DFT results

formula  space group  case  theory  remark  result
W2Mo2SSe7  P3m1  -  DFT (PBEsol)  -  average electron effective mass 0.68 m_e
tetragonal MnPSr  P4/nmm  under 1.5 GPa pressure  MACE-MPA-0 (machine-learned potential)  -  volume 21.7 Å^3/atom
rhombohedral As3CsHgO6  R3  -  MACE-MPA-0 (machine-learned potential)  without LO-TO splitting  highest phonon wavenumber at q = 0 (without LO–TO splitting) 744 1/cm
orthorhombic O5PbRhSr2  Immm  -  DFT (r2SCAN)  doubtful: the average over energy may be far from the value at the Fermi level itself, and can even change the other way  mean density of states in a window of roughly ±0.2 eV centred on EF 0.358 states/eV per atom
rhombohedral AgCl6Cu  R-3  under 1.5 GPa pressure  hybrid DFT (HSE06)  doubtful  calculated band-gap energy 0.34 eV
tetragonal GeP4Pb2Si  I-4  -  DFT (r2SCAN)  -  density 5.706 g/cc; mean nearest-neighbour distance 2.431 angstrom; cell parameter a 6.733 angstrom; c-axis lattice parameter 8.204 angstrom; mean Pb-site bond distance (CN = 4) 2.966 angstrom
hexagonal BiNa3Sb2Sr3  P-62m  -  PET-OMat-S (machine-learned potential)  without LO-TO splitting  highest phonon wavenumber at q = 0 (without LO–TO splitting) 186 1/cm
tetragonal ordered Rb0.5K0.5P3  I422  -  MACE-MPA-0 (machine-learned potential)  -  lowest q = 0 optical phonon frequency ν_opt (minus sign if imaginary) -97.51 1/cm
orthorhombic GeSi3Te4Ti2Zr2  Fmm2  -  DFT (r2SCAN)  -  calculated band-gap energy 0.00 eV
Fe3CoSi4  R3  +1.2% biaxial strain in the (0001) plane  MACE-MPA-0 (machine-learned potential)  -  volume 10.8 Å^3/atom
cubic K2O6PoZr  Fm-3m  -  AM05  -  bulk modulus K 115 GPa
monoclinic ordered ZnS0.75Te0.25  Pm  -  DFT (PBEsol)  -  mean Zn-site bond distance (CN = 4) 2.403 angstrom